Computed values

At the optB88-vdW//r2SCAN+rVV10 level, the reaction SiMe3(NMe2) → SiMe3* + NMe2* (with further changes of bonds; SiMe3(NMe2) = (dimethylamino)trimethylsilane) on Co(0001) with 1 ML of H in fcc hollow sites (surface cell area 0.84 nm²) (remark: not checked against measurements; a product has no bond to the surface, and might desorb; other bonds change too) shows an energy change of reaction from isolated reactants to adsorbed products of 1.13 eV.
At the HSE06-D3(BJ)//r2SCAN+rVV10 level, the reaction O-SiH(NMe2)2* + O → O-SiH(NMe2)(NMeCH2)* + OH (hydrogen abstraction by a radical; following O-H* + SiH(NMe2)3 → O-SiH(NMe2)2* + HNMe2; the grafted Si is bonded to one O of the surface) on α-cristobalite SiO2(101) surface with a single-silanol density of 4.9 nm⁻² (1.63 nm² supercell) (remark: not checked against measurements) shows a reaction energy from separated reactants to separated products of -0.51 eV and an energy of reaction from isolated reactants to isolated products, at the best site identified of -0.54 eV.
At the RPBE//rev-vdW-DF2 level, the MoSi2(110) surface step MoOBr3(a) → MoOBr2(a) + Br(a) (tetragonal phase, Mo/Si-terminated) (remark: this method puts whole depositions too far uphill) shows a reaction energy relative to isolated adsorbed species, without coadsorbate interactions of 0.14 eV.
According to rev-vdW-DF2, the elementary step NHN* → N2* + H* on β-Mo2N(001) (Mo/N termination) (remark: not checked against measurements) has a reaction energy relative to isolated adsorbed species, without coadsorbate interactions of -0.25 eV.
According to RPBE//rev-vdW-DF2, H2O* + I* -> HI* + OH* on Mo (110) (remark: not checked against measurements) has a reaction energy relative to isolated adsorbed species, without coadsorbate interactions of 1.20 eV.
According to r2SCAN+rVV10//rev-vdW-DF2, CH2CH* dissociation to CH2C* + H* on the CoSi2(110) surface exposing both Co and Si (remark: not checked against measurements) has a reaction energy relative to isolated adsorbed species, without coadsorbate interactions of 0.72 eV.
At the HSE06-D3(BJ)//r2SCAN+rVV10 level, the reaction SiCl2(g) → SiCl2* (addition to dangling bonds; the Si atom bridges the two sites) at the two atoms of the upper terrace's last dimer (bare Si and bare Si) on clean Si(001)-(2×1) with rebonded SB steps (4.73 nm² supercell) (remark: not checked against measurements; the steps were kept buckled, though a level form with spins is lower in some methods) shows an overall reaction energy, from the separated reactants to the product of -2.73 eV.
At the rev-vdW-DF2//r2SCAN+rVV10 level, the reaction N-H* + GeCl4 → N-GeCl3* + HCl on a-Si3N4 slab terminated by NH2 (4.3 nm⁻²) and NH (4.3 nm⁻²) (surface cell area 1.16 nm²) (remark: not checked against measurements; its edge-sharing tetrahedra may be unusually reactive; one patch of a glass that a learned potential made; the adsorbed by-product has given its proton to another atom; the slab has a lower form) shows an energy change of reaction from isolated reactants to adsorbed products of -0.37 eV and a product desorption energy of 0.34 eV.